Within HSE06, a neutral V_Ga center (site 5 of 5) in InGa5As3Sb3 in Pmm2 (24-atom cell, from the pure elements) (remark: doubtful: it includes the strain energy of another functional's geometry) is found to have an E_form of 4.0 eV.